Simulation summary

- Nd2Si2O7 in P-1: HSE06 (remark: 4f levels left out) calculated energy band gap 6.56 eV
- Cr3Ir2KS8 in C2/m, No. 12: r2SCAN calculated energy band gap 0.32 eV